{"compound": "TiUMnO6", "space_group": "P312", "method": "DFT-HSE06", "bandgap calculated with the HSE06 hybrid functional [eV]": 1.65}
{"compound": "MnSr2P2", "space_group": "Cmc2_1", "method": "DFT-r2SCAN", "formation enthalpy [eV atom⁻¹]": -1.14}
{"compound": "ReO3-type HfCaF6", "method": "r2SCAN0", "cell volume per atom [Å³/atom]": 19.1}
{"compound": "GaNi3Zn2O8", "space_group": "R3m", "method": "DFT-r2SCAN", "formation enthalpy [eV atom⁻¹]": -1.41}
{"compound": "HfCsF5", "space_group": "P4/mmm", "method": "DFT-HSE06", "calculated minimum vertical gap between the valence and conduction bands [eV]": 8.71}
{"compound": "BaSb2O4", "space_group": "P-1", "method": "r2SCAN+rVV10", "cell volume per atom [Å³/atom]": 17.6}
{"compound": "AgPtF6", "space_group": "P-1", "method": "DFT-r2SCAN", "cell volume per atom [Å³/atom]": 13.6}
{"compound": "Mn2Rb3F9", "space_group": "C2", "method": "r2SCAN+U+rVV10", "cell volume per atom [Å³/atom]": 15.8}